Calculated properties

## beta′-AgZn
r2SCAN meta-GGA results
remark: without LO-TO splitting
highest-frequency Γ mode without LO–TO splitting: 157 cm^-1

## petedunnite (CaZnSi2O6) (C2/c), +2.25% shear strain between [100] and [010]
r2SCAN meta-GGA results
electron effective mass: 0.42 m0

## HfTa3C4 (C2/m), -1% biaxial strain in the (100) plane
r2SCAN meta-GGA results
first-shell Ta bond distance (max.): 2.241 Å
strain component in the direction normal to (100): 0.637 %

## Sr2NbTiO6 (No. 123), -1.5% isotropic strain within the (001) plane
DFT (PBE) results
density of states within about 0.2 eV of the Fermi energy: 0.185 states/eV per atom